First-principles data

bare NiSi(010), in the setting Pnma, whose b is the shortest axis, Ni atom (in C3NiO3; bonded to 3 C, and to Si and 2 Ni of the surface) of reacted Ni(CO)4 (split into C3NiO3 (on Ni and Si) and CO (on Ni)), coverage 0.89 per nm²; PBEsol ΔSCF on r2SCAN+rVV10 geometries (remark: its lab check passed, but had no case like this; the thin slab distorts; the surface is metastable, as it has a lower form; its calibration, in a metal, may not carry over; other products may be lower; less sure for a transition metal in a compound); core-level Ni 2p3/2 binding energy (from the Fermi level, calibrated to one measured line) 854.15 eV
clean (110)-oriented NiAl surface, surface Ni atom (bonded to 6 Al and 4 Ni, and to C of the adsorbate; level with the adsorbate-free surface's top heavy atom) beside intact adsorbed MgCp2, coverage 1.08 per nm²; r2SCAN ΔSCF on r2SCAN+rVV10 geometries (remark: its lab check passed, but had no case like this; partly dissociated, with a bond stretched by over 18%); core-level Ni 2p3/2 binding energy (from the Fermi level, calibrated to one measured line) 852.75 eV; core-level Ni 2p3/2 binding-energy shift (relative to the substrate's own line) -0.12 eV; initial-state part of the Ni 2p3/2 shift (relative to the substrate's own line) -0.06 eV; final-state (screening) part of the Ni 2p3/2 shift (relative to the substrate's own line) -0.06 eV